- MgZn2TeO6 (space group R3): DFT (r2SCAN) calculated band gap 2.56 eV
- Na8HfMo6O24 (sodium hafnium molybdenum oxide) (space group P2_1/c): DFT (r2SCAN) calculated band gap 4.46 eV